Calculated properties

Task: estimate the BEEF-vdW result for the Ge3C (100) surface [Imm2] (9.3 Å slab).
Answer: work function 4.84 eV

Task: estimate the PBEsol+D3 result for MgCuO2 [P4/mmm].
Answer: density of states within about 0.4 eV of the Fermi level 0.343 states/eV per atom

Q: What does PBEsol+DMFT give for BaRhPtIn2 [P4/nmm]?
A: The largest lasting moment of a d shell in the paramagnet is 0.021 μB, the largest instantaneous moment of a d shell is 1.100 μB and the mass enhancement of the quasiparticles is 1.026.

Task: estimate the HSE result for substitutional niobium on the tungsten site (site 2 of 2) in HfW3C4 [P-1] (1/12 substitution) (remark: doubtful: the cells may differ in a second way, such as a distortion that only some of them made, so their differences needn't come from the stated change).
Answer: density of states within about 0.4 eV of the Fermi level 0.228 states/eV per atom